Computed values

adsorbate-free Si(001)-(2x1), band of the symmetric Si-Cl stretch of Cl bonded to Si (mixed with the Si-Si stretch of SiH bonded to two Cl and Si; one mode per cell) at the reacting site after the step SiH2Cl2(g) → SiHCl2* + H* (at the two atoms of one dimer (bare Si and bare Si)), supercell cross-section 2.4 nm² by rev-vdW-DF2 (remark: the product may have lower forms) -> harmonic vibrational wavenumber ν̃ 515 1/cm
amorphous SiO2 slab bearing 4.1 OH per square nanometer of surface, band of the antisymmetric deformation of CH3 bonded to C (mixed with the scissor of CH2 bonded to C and N; antisymmetric deformation of CH3 bonded to N; 7 modes per cell) at the reacting site before the step O-H* + O-Hf(NEtMe)3* → (O)2Hf(NEtMe)2* + HNEtMe (earlier: Hf(NEtMe)4 binds at O-H and loses NEtMe as HNEtMe), supercell cross-section 1.5 nm² by r2SCAN+rVV10 (remark: such values missed their lab check in r2SCAN+rVV10; one small patch, and a learned potential made the glass) -> intensity-weighted band center in the harmonic approximation 1479 1/cm, harmonic frequency ω of the deuterated analog (D for H) 1064 1/cm